DFT (r2SCAN) run on Zr2Sn4Ta2O13 [P1] finished: theoretical density = 6.55 g/cm³, energy relative to the most stable decomposition products = 58 meV atom⁻¹, cohesive energy E_c = 6.27 eV atom⁻¹
DFT (r2SCAN) run on D1a Ni4W finished: magnetic moment per atom = 0.0 Bohr magnetons per atom
r2SCAN+U run on FeVF4 [Cmmm] finished: volume = 12 Å³/atom
DFT (r2SCAN) run on trigonal GdO [P-3m1, trigonal] finished: volume = 20 Å³/atom
r2SCANh run on monoclinic TaMgLu2O5N [P21, monoclinic] finished: theoretical band gap = 4.6 eV
DFT (r2SCAN) run on monoclinic NiV3Y2 [C2, monoclinic], ISPIN = 1 finished: volume = 18 Å³/atom
DFT-PBEsol run on (211) cubic ZnPd2Ti surface [Fm-3m, cubic] finished: surface energy per unit area = 1.9 J/m2
DFT (r2SCAN) run on Ti15Mn8Co8Ga [I4mm] finished: E_form = -0.3 eV atom⁻¹
DFT (r2SCAN) run on cubic Sn13Fe4Ca3 [Pm-3n, cubic] (remark: the magnetic order is undecided) finished: magnetic moment per atom = 0.1 Bohr magnetons per atom
DFT (r2SCAN) run on (201) orthorhombic Au3Os5Ta24 surface [C222, orthorhombic] finished: surface energy per unit area = 3.1 J/m2
r2SCAN+rVV10 run on monoclinic Si3As5 [C2/m, monoclinic], ISPIN = 1 finished: volume = 25 Å³/atom
G0W0 from r2SCAN, with spin-orbit coupling where it matters, at 300 K run on MgGa2SiAs4 [I-42m], start: r²SCAN, carriers: electrons finished: DOS mass of electrons m_de from G0W0 quasiparticle bands = 0.16 m_0